First-principles data

ZrTiAu$_6$ in C2/m, no. 12 | PBEsol | density of electronic states g(E) within roughly 0.4 eV on either side of the Fermi level: 0.610 states/eV per atom
AgCu2Al4 in R-3m | vdW-DF-cx | density of electronic states g(E) within roughly 0.4 eV on either side of the Fermi level: 0.293 states/eV per atom
MoPtNi2 in Pnma, Au substituting for Pt, 1 in 8 | vdW-DF2 | density of electronic states g(E) within roughly 0.4 eV on either side of the Fermi level: 0.813 states/eV per atom
Ti$_2$RuAl$_3$ in P6$_3$/mmc, no. 194, neutral H interstitial ($\mathrm{H_{i}}$), 36-atom cell | LDA | density of electronic states g(E) within roughly 0.4 eV on either side of the Fermi level: 0.935 states/eV per atom
Sr$_6$ZnBi$_2$ in P31m, no. 157, neutral missing Sr atom (VSr) (11-fold site), 27-atom cell | optB88-vdW (remark: doubtful: the average over energy may be far from the value at the Fermi level itself, and can even change the other way) | density of electronic states g(E) within roughly 0.4 eV on either side of the Fermi level: 0.489 states/eV per atom
In5NAs3Sb in Cm | PBEsol | density of electronic states g(E) within roughly 0.4 eV on either side of the Fermi level: 0.100 states/eV per atom
AgCuAu2Sn2 in Cmme | r2SCAN | density of electronic states g(E) within roughly 0.4 eV on either side of the Fermi level: 0.304 states/eV per atom
HfTi$_2$Ga$_2$ in P4/mbm, no. 127, Ga-site Hg (HgGa), 12.5% Hg | r2SCAN (remark: doubtful: the cells may differ in a second way, such as a distortion that only some of them made, so their differences needn't come from the stated change) | density of electronic states g(E) within roughly 0.4 eV on either side of the Fermi level: 0.962 states/eV per atom
Sr$_5$Ga$_2$Al$_3$Sn in P$\bar{6}$m2, no. 187, neutral Al antisite on the Ga site (AlGa), 33-atom cell | HSE06 | density of electronic states g(E) within roughly 0.4 eV on either side of the Fermi level: 0.292 states/eV per atom
dinickel germanide in P6$_3$/mmc, no. 194, Ni-site Au (AuNi) (14-fold site), 1 in 24 | r²SCAN+rVV10 | density of electronic states g(E) within roughly 0.4 eV on either side of the Fermi level: 0.537 states/eV per atom
SrLa3Au4 in P4/mmm, neutral Sr-on-La antisite (site 2 of 3), 32-atom cell | BEEF-vdW | density of electronic states g(E) within roughly 0.4 eV on either side of the Fermi level: 0.845 states/eV per atom
Ni3Cu3S8 in R-3m | r²SCAN+SOC | density of electronic states g(E) within roughly 0.4 eV on either side of the Fermi level: 0.627 states/eV per atom